Computed values

H₂PO₄⁻-induced splitting of the B–O bond in the borosilicate glass model BF₂-OSi(OH)₃ under aqueous conditions, 3 further explicit waters, etchant at 1 mol/L, associative path by PBE0-D3(BJ)/SMD//B3LYP-D4 (remark: this method missed its lab check) → Gibbs energy of the reactant complex relative to the separated reactants (25 °C) -4.6 kJ/mol, Gibbs energy of the intermediate relative to the separated reactants (adduct, 25 °C) -62.6 kJ/mol, Gibbs energy of the product complex relative to the separated reactants (25 °C) -61.8 kJ/mol
Cl on O's site in amorphous In-Ga-Zn oxide (In:Ga:Zn = 2:3:1), at an O site originally bonded to Ga at 1.84 Å, Ga at 1.87 Å, In at 2.07 Å by r²SCAN (remark: a learned potential made the glass; not checked against measurements; one site in one model; includes a lasting rearrangement of the glass) → Fermi level, counted upwards from the conduction band minimum, at which the ion takes two electrons and parts into a neutral O vacancy and a distant ion (charge +1) 0.16 eV
non-crystalline InGaZnO₄ formed by cooling at 3 kelvin per picosecond, O atom (of a hydroxyl; neighbours Ga at 1.91 Å (which has 4 O), Ga at 1.93 Å (4 O); H at 0.980 Å; 0.98 Å from the defect) at interstitial H (charge -1; as a hydroxyl; nearest metals Ga at 2.4 Å, Ga at 2.4 Å, Zn at 2.6 Å, Ga at 3.2 Å and Ga at 3.3 Å) by HSE06 ΔSCF on r2SCAN geometries (remark: a learned potential made the glass; it may ionize in a larger cell; metals trap two of the electrons, and in HSE06 such forms are almost never as stable as charge +1; without the cell's charged background, about 0.2 eV higher per unit of positive charge) → core-level O 1s binding-energy shift (relative to its element's mean in the defect-free film) 2.02 eV
Si on Hf's site near the interface of HfO2 on Si(001), 3.5 Å into the amorphous HfO2 from interface 1, the upper (001) face of Si against HfO2, at a site bonded to 8 O by HSE06 (remark: one site in one model) → net spin moment (charge state 0) 0.00 μB, length of the Si atom's shortest bond, to O (charge state 0) 1.605 Å, intrinsic atomic orbital (IAO) charge of the Si atom (charge state 0) 1.67 e